With DD-PBE0, we obtain for a single N-for-O substitution in a low-density model of amorphous InGaZnO4 at 5.53 g/cm³ (O site with Zn–O = 1.96 Å and In–O = 2.05, 2.07 Å before defect formation) (remark: a learned potential made the glass; not checked against measurements, and a related check on crystals missed; one site in one model; includes a lasting rearrangement of the glass) a transition level below conduction band (+1/-1) of 1.54 eV and a transition level above valence band (+1/-1) of 1.95 eV.